Computed values

Crystal; Space group; Case; Theory; Remark; Result
W2Si3C5; Imm2; +3% uniaxial strain along [010], other dimensions held; DFT (r2SCAN); -; "mean distance to the nearest neighbour 1.939 Å; shortest distance from C to its first shell of neighbours 1.913 Å; longest distance from C to its first shell of neighbours 2.223 Å"
In4N3P; Cm; -; WC; doubtful: it includes the strain energy of another functional's geometry; energy of formation -0.07 eV/atom
LaYbH2O4; Pm; -0.8% biaxial strain in the (100) plane; RS-DDH; -; "onset of strong absorption (10 per μm) 7.178 eV; reflectance at 589 nm 8.408 %; refractive index at 589 nm 1.817; extinction coefficient at 589 nm 0.000; refractive index at 193 nm 2.121; extinction coefficient at 193 nm 0.006"
Ag2ZnSiSSe3; Cm; +2.4% biaxial strain in the (001) plane; B3LYP; -; theoretical band gap 2.13 eV
Ge3Si; P21/m; +2% biaxial strain in the (001) plane; DFT (PBEsol); -; volume 22.8 Å³/atom
Cs3SF; Pm-3m; -; DFT (r2SCAN); -; "onset of strong absorption (10 per μm) 3.278 eV; reflectance at 589 nm 11.55 %; refractive index at 589 nm 2.030; extinction coefficient at 589 nm 0.000; refractive index at 193 nm 1.481; extinction coefficient at 193 nm 0.502"
ZrPd3Ge2Si2; Pm; on the lattice of ZrCo3Ge2Si2; DFT (r2SCAN); -; "density of states within about 0.2 eV of the Fermi level 0.282 states/eV per atom; shear modulus (Hill average) 49.99 GPa; Young's modulus (Hill average) 140.6 GPa; Poisson's ratio (Hill average) 0.406; longitudinal speed of sound in a polycrystal 5.835 km/s; transverse speed of sound in a polycrystal 2.319 km/s"
VAu2; Cmcm; +2.4% biaxial strain in the (010) plane; DFT (PBEsol); -; theoretical band gap 0.00 eV